Computed values

| compound | space group | case | theory | remark | change in the rigid work of separation per Zn atom (from the pure crystal's) [eV] | peak traction (in rigid separation, estimated at r2SCAN's peak opening) [GPa] | relative change in the peak traction (from the pure crystal's, estimated at r2SCAN's peak opening) [%] |
|---|---|---|---|---|---|---|---|
| Cu | Fm-3m | (100) cleavage with Zn replacing Cu atoms at the fracture plane, 3.92 Zn atoms/nm² (1 per 4 primitive surface cells), charge-neutral supercell, cleaved between atomic layers 1.79 Å apart | r²SCAN+rVV10 on r²SCAN geometries | not checked against measurements | -0.29 | 24.0 | -4.9 |